DFT results

When the dissociative (e,2e) reaction of gas-phase OsF yielding Os⁺ and atomic F is calculated with B2GP-PLYP-D3(BJ)//ωB97X-D3(BJ) (remark: not checked against measurements; includes a large, rough spin-orbit shift), the E_th (thermochemical, 0 K) is 12.72 eV.